compound & space group & system & theory & remark & result \\
\hline
F on O's site in amorphous In-Ga-Zn oxide (In:Ga:Zn = 1:2:1) & - & mean over sites & HSE06 (relaxed in HSE06) & a learned potential made the glass; not checked against measurements; the sites that gave a value needn't be typical & reaction energy E$_{r}$ for occupying the vacant O site from ½F$_{2}$ (charge state going from 0 to +1, electron chemical potential at the CBM, negative if downhill) -4.27 eV; reaction energy E$_{r}$ for occupying the vacant O site from ½F$_{2}$ (charge state going from +2 to +1, electron chemical potential at the CBM, negative if downhill) -4.68 eV \\
gallium-I & - & r2SCAN structure, axes a < c < b & r²SCAN + SOC & - & specific Sharvin conductance, (001) plane 0.334 ×10¹⁵ S/m²; specific Sharvin conductance, (100) plane 0.562 ×10¹⁵ S/m²; specific Sharvin conductance, (010) plane 0.188 ×10¹⁵ S/m²; specific Sharvin conductance, (110) plane 0.506 ×10¹⁵ S/m²; specific Sharvin conductance, (101) plane 0.471 ×10¹⁵ S/m²; specific Sharvin conductance, (011) plane 0.303 ×10¹⁵ S/m² \\
GaN(0001), with three Cl for every four top Ga atoms & - & etch step *GaCl2 + *N + HF(g) + HF(g) → *GaCl2-F + *N-H + HF(g) (HF splitting its H-F bond over GaCl2 and N, with a second HF as the proton's relay), 1.05 nm² cell & HSE06-D3(BJ)//r²SCAN+rVV10 & not checked against measurements; a better way to the gas may need less; other bonds change too; the polar slab has an unscreened field; the product isn't quite the equation's & ΔE$_{des}$ of the gaseous product 0.02 eV \\
defect complex of an oxygen vacancy and an added nitrogen atom near the a-SiO$_{2}$/a-InGaZnO$_{4}$ heterointerface (model 2) & - & 0.5 Å into the amorphous InGaZnO4 from interface 2 & HISS & one site in one model; the glass itself may hold the carrier; includes a wider rearrangement of the stack; the same calculation in HSE06 missed its lab check & (+3/+2) charge transition level above the VBM of amorphous InGaZnO$_{4}$ 0.75 eV \\
amorphous InGaZnO_x (In/Ga/Zn molar ratio 3/2/1) & - & O atom (bonded to 2 In and 2 Ga at 1.89 to 2.37 Å), defect-free, quenched sample 1 & LAK on r²SCAN geometries & such values missed their lab check; a learned potential made the glass & ¹⁷O NMR quadrupolar coupling parameter C_Q 2.91 MHz \\
reaction RuF₂(CO)₂(g) + e⁻ → RuF₂(CO)⁻(g) + CO(g) & - & - & PBE0-D3(BJ)//ωB97X-D3(BJ) & not checked against measurements; a ground state's spin is unsure & thermochemical threshold at 0 K -1.27 eV \\
amorphous Si$_{3}$N$_{4}$ film surface with NH$_{2}$ and NH site densities of 4.3 and 4.3 nm⁻², respectively & - & reaction N-H* + Ru(tmm)(CO)3 → N-Ru(CO)3(tmm·H)* (Ru(tmm)(CO)3 = tricarbonyl(trimethylenemethane)ruthenium) at a full inhibitor layer of CF3COOH (bound by CF3COOH + NH2* → C2O2F3* + NH3; 3.4 per nm²), less one molecule per cell,, 1.16 nm² cell, gas at 10 Pa & transition-state theory on rev-vdW-DF2//r²SCAN+rVV10 & not checked against measurements; from a constrained structure, not a true saddle; its edge-sharing tetrahedra may be unusually reactive; one patch of a glass that a learned potential made; the product can fall back, so it assumes a further step that takes 1 s; the slab has a lower form; the true top may be higher; with estimated vibrations & log10 of the net rate per site in s⁻¹ at 150 °C, ignoring competing reactions -16.1; log10 of the net rate per site in s⁻¹ at 250 °C, ignoring competing reactions -15.6; log10 of the net rate per site in s⁻¹ at 350 °C, ignoring competing reactions -15.3 \\
α-cristobalite SiO2(101) with 4.9 single silanols per nm² & - & C atom (in a molecule with no bond to the surface; bonded to 3 H and Si; one of 3 alike) of intact adsorbed SiMe3(OMe), coverage 0.61 per nm² & r²SCAN on r²SCAN+rVV10 geometries & - & initial-state Bader charge of C (no core hole) -0.79 e; C Bader charge (core-hole state, incl. hole charge) -1.41 e; extra electrons in the adsorbate's Bader volumes with the core hole relative to the ground state (overestimate of charge transfer) 0.04; initial-state C 1s CLS range over like atoms (max − min) 0.19 eV \\
ferroelectric orthorhombic hafnium oxide & - & $\mathrm{V_{Hf}}$ center, net spin 0 μB at charge 0 and 1 μB at charge -1 & r²SCAN + one-dimensional multiphonon theory with HSE06 coupling & the same atoms are lower as another defect; a lower electronic state was found; the carrier changes its orbital on the way; one vibration describes it poorly; other routes probably dominate; such values missed their lab check badly, and real capture can be far faster & σ$_{p}$ (direct multiphonon, 300 K, q = -1) 4e-21 cm² \\
the reactant complex of the gas-phase oxidative addition Ir(MeCp) + NH3 → IrH(MeCp)(NH2) & - & triplet & ωB97X-D3(BJ) & - & length of the N–H bond that is cleaved in the reaction 1.02 Å; MBO(N–H) for the bond broken during the reaction 0.97; Ir-N bond distance (bond that forms during the reaction) 2.14 Å; Mayer bond order of the new Ir–N bond made by the reaction 0.52; Ir-H bond distance (bond that forms during the reaction) 2.67 Å; Mayer bond order of the new Ir–H bond made by the reaction 0.00 \\
solid Ta(C2H6Te)Cl5 (C2H6Te has SMILES C[Te]C) & - & molecular crystal, space group Cmc21, 2 formula units per primitive cell & rev-vdW-DF2 & this method missed its lab check on differences between like compounds; melting and decomposition are ignored; this method overstates metal-organics' vapor pressures, on average over tenfold; this functional's sublimation energies depend on the pseudopotentials & common logarithm of the equilibrium vapor pressure in Pa at 25 °C -2.3; common logarithm of the equilibrium vapor pressure in Pa at 75 °C 0.3; common logarithm of the equilibrium vapor pressure in Pa at 125 °C 2.2; common logarithm of the equilibrium vapor pressure in Pa at 175 °C 3.7; T$_{subl}$ at p$_{sat}$ = 1 Torr 396 K \\
InGaZnO4 & P2/m & Ag on Ga's site, Ga and Zn ordered in rows, charge +1, spin 1/2, about Cs symmetry, nucleus: In with 6 O at 2.13 to 2.23 Å, 4.86 Å from the atom with the most spin, mean of 2 alike & r²SCAN on HSE06 geometries & the isotropic part lacks core polarization & indium-115 isotropic HFC constant -5.64 MHz; axial hyperfine parameter b for indium-115 (with A∥ = a + 2b) 0.30 MHz \\
V & Im-3m & interstitial H, most stable site, H next to 4 V & DFT-r2SCAN & run without spin, though r2SCAN would give the crystal moments & Bader charge on H -0.73 e; hydrogen atomic volume V from Bader partitioning 4.4 Å³ \\
gas-phase silyl group transfer between Zn(C$_{2}$H$_{5}$)$_{2}$ and Si$_{2}$H$_{6}$ producing Zn(C$_{2}$H$_{5}$)(SiH$_{3}$) and SiH$_{3}$CH$_{2}$CH$_{3}$ & - & - & ωB97M-V//ωB97X-D3(BJ) & not checked against measurements & singlet TS enthalpy relative to isolated reactants (T = 298 K) 133.9 kJ mol⁻¹ \\
all-amorphous HfO$_{2}$-on-In$_{3}$GaZn$_{2}$O$_{8}$ stack & - & mean line of the regular In atoms inside the amorphous In3GaZn2O8 in a stack & PBEsol on HSE06 geometries & one small model of the interface & site-to-site standard deviation of the initial-state In 3d binding energy shift 0.20 eV \\
solid Zr(C16H34N2O2)(OiPr)2 (C16H34N2O2 has SMILES CN(CCN(C)CC([O-])C(C)(C)C)CC([O-])C(C)(C)C) & - & molecular crystal, space group P-1, 2 formula units per primitive cell, hypothetical packing copied from the Ti analogue & rev-vdW-DF2 & this method missed its lab check on differences between like compounds; this functional's sublimation energies depend on the pseudopotentials & energy of sublimation in the static-lattice approximation 138.6 kJ mol⁻¹; sublimation enthalpy at 298 K, estimated as the static lattice energy magnitude minus 2RT 133.6 kJ mol⁻¹; energy required to separate the crystal into isolated molecules frozen at their crystal geometry 146.7 kJ mol⁻¹; single-molecule energy change on optimisation in vacuo from the solid-state geometry -8.1 kJ mol⁻¹ \\
gaseous PdBr2 & - & name: palladium dibromide & ωB97M-V//ωB97X-D3(BJ) & not checked against measurements & ionization energy without geometry relaxation 9.76 eV; adiabatic ionization energy (rearranged cation) 9.07 eV; EA_v 2.97 eV; AEA 4.30 eV; vertical detachment energy of the anion 4.47 eV \\
metal-insulator-metal stack (amorphous HfO$_{2}$, TiN(001) electrodes, O excess of 5.2 atoms/nm²) & - & O atom (bonded to 1 B at 1.38 Å and 2 Hf at 2.15 to 2.26 Å; bonded to the added B; 3.5 Å into the amorphous HfO2 from the electrode's outer plane) at interstitial B (2.4 Å into the amorphous HfO2 from the electrode's outer plane) in a stack & PBEsol ΔSCF on r²SCAN geometries & atoms' shifts narrowly missed their lab check; one small model of the interface; the stack has a lower, rebuilt form; includes a wider rearrangement of the stack; the oxide's binding energies are probably too high & O 1s BE (vs. E$_{F}$, calibrated to one measured line) 531.47 eV \\
tetragonal (P42/nmc) Hf0.5Zr0.5O2 with Ce on 6.25% of the cation sites & - & clamped to the polar phase's (111) plane at +2% biaxial strain, in its own lowest orientation, one quasi-random Hf15Zr15Ce2O64 cell & r²SCAN+rVV10 & not checked against measurements; the tetragonal cell is distorted, and is tetragonal only on average & average high-frequency dielectric constant ε$_{∞}$ 5.01 \\
transfer of a single iodine atom from adsorbed Al(CH$_{3}$CH(CH$_{2}$)CH$_{3}$)I2 to the aluminum-terminated Al$_{3}$Ti(110) surface leaving adsorbed Al(CH$_{3}$CH(CH$_{2}$)CH$_{3}$)I & - & - & optB88-vdW//rev-vdW-DF2 & the same calculation in rev-vdW-DF2 missed its lab check & saddle-point energy with respect to the gaseous reactant -2.10 eV \\
amorphous InGaZnO_x (In/Ga/Zn molar ratio 1/3/6) & - & Zn atom (bonded to 3 O at 1.84 to 1.92 Å), defect-free, quenched sample 3 & DFT-r2SCAN & such values missed their lab check; a learned potential made the glass & ⁶⁷Zn quadrupolar coupling constant C_Q 57.6 MHz; quadrupolar asymmetry 0.17 \\
fcc Cu Σ5(310)[001] STGB (Bi on a host site at the boundary) & - & one Bi atom per 0.20 nm² of boundary, pulled along its normal at 0 K with the lateral lattice held, 40-site bicrystal 3.6 Å across at its narrowest with boundaries 12 Å apart, strain counted from the clean bicrystal's length, tension positive & RPBE & not fully relaxed & σ$_{n}$ at ε = 21% 6.4 GPa \\
aluminum cluster containing 3 atoms, supported on tantalum(110) & - & lowest form found, unreacted with the surface & DFT-PBEsol & the same calculation in r2SCAN+rVV10 missed its lab check & per-atom dissociation energy of the supported cluster into isolated adatoms 0.28 eV; detachment energy of one atom to an isolated adatom 0.47 eV; energy per metal atom referenced to the bulk phase of the metal -0.35 eV; average binding energy per atom of the supported cluster, free-atom reference (positive = bound) 4.16 eV \\
O_i at the asymmetric Σ17 61.9° (1 $\bar{5}$ 5)/($\bar{7}$ $\bar{1}$ 1) GB in fluorite CoSi$_{2}$ & - & site ranked 11 of 77 from the most stable by a learned potential, 0.99 solute atoms per nm² & PBEsol + Landauer transport & the same calculation in r2SCAN missed its lab check on pure metals' clean boundaries; may depend on the cell's size; may not be converged & solute contribution to the specific grain boundary resistance -0.020 fΩ m²; resistance-area product 2.84 fΩ m²; mean electron reflectivity seen from the (1 $\bar{5}$ 5) grain 69.6 %; mean electron reflectivity seen from the ($\bar{7}$ $\bar{1}$ 1) grain 69.4 %; Landauer–Büttiker conductance per unit area 0.2449 ×10¹⁵ S/m² \\
monoclinic ZrO2 & P21/c & Rh on Zr's site, net spin 3 μB at charge +2 and 2 μB at charge +1 & DD-r²SCAN & the same atoms are lower as another defect; the host also self-traps holes; such values missed their lab check & E$_{abs}$ for hole photoemission to the valence band from q = +2 (vertical) 2.04 eV \\
Pb-for-B substitution in a suspended h-BN monolayer & - & - & r²SCAN+rVV10 & - & q at E$_{F}$ = E$_{VBM}$ + E$_{g}$/2 -1 e \\
amorphous indium gallium oxide (In:Ga = 1:5 in atomic ratio) with interstitial hydrogen & - & 180-atom sample no. 5 & DFT-HSE06 & a learned potential made the glass; the activation energy is too high, to judge by measurements & percolation threshold energy for long-range hopping above the most stable site, charge state +1 1.38 eV \\
amorphous In-Ga-Zn oxide (In:Ga:Zn = 5:1:6) & - & In atom (bonded to 6 O; 2.82 Å from the defect) at interstitial H (charge -1; as a hydroxyl; nearest metals Zn at 2.3 Å, Zn at 2.4 Å, Zn at 2.8 Å, Zn at 2.8 Å and In at 2.8 Å) & DFT-r2SCAN & such values missed their lab check, which had only other elements; a learned potential made the glass; it may ionize in a larger cell; metals trap two of the electrons, and in HSE06 such forms are almost never as stable as charge +1; includes a lasting rearrangement of the glass & C_Q(¹¹⁵In) 178 MHz; quadrupolar asymmetry 0.74 \\
single gas-phase pair of neutral Si and Cs atoms & - & lowest electronic state found, the interaction energy over the bare nuclei's repulsion & scalar-relativistic r²SCAN & not checked against measurements & Coulomb screening function at an internuclear distance of 0.25 Å 0.182; Coulomb screening function at an internuclear distance of 0.3 Å 0.146; Coulomb screening function at an internuclear distance of 0.35 Å 0.117; Coulomb screening function at an internuclear distance of 0.4 Å 0.0936; Coulomb screening function at an internuclear distance of 0.45 Å 0.0763; Coulomb screening function at an internuclear distance of 0.5 Å 0.0635 \\
La substituting for Hf paired with an O vacancy at the 180° domain wall on (100) in polar orthorhombic (Pca2₁) HfO$_{2}$ & - & with the tetragonal pattern kept and the polar layers in register, charge +1, defect at (0, 0, 0) and (0.25, -0.25, -0.25) of the non-polar parent's cell, 3-fold O site, one defect per 51 Å² of wall, wall moving with oxygen staying in its cation tetrahedron & LDA on r²SCAN+rVV10 geometries & not checked against measurements; depends on the cell's width & domain-wall motion barrier without the defect, for the same wall area 0.316 eV \\
AlMe3 adsorbed on Ru(0001), with a full layer of H in fcc hollows & - & coverage 0.99 per nm², intact & vdW-DF2 & not checked against measurements; counts from the monomer, though the vapour can be largely dimers & binding energy to the surface (negative if bound) -0.47 eV \\
bare Si(100), with buckled dimers (p(2×2)) & - & one impact of a neutral 50 eV Ar atom, incident along the normal, on a line that passes 1.79 Å from Si at the top and 0.84 Å from Si 1.4 Å below the top, slab at 0 K & r²SCAN molecular dynamics & one trajectory, not a mean & residual kinetic energy of the retained atoms when the run ends at 429 fs 10.01 eV; ΔE$_{pot}$ at end of run (429 fs) 21.92 eV; energy transferred to the surrounding solid, modelled by damping, over the full 429 fs trajectory 14.57 eV \\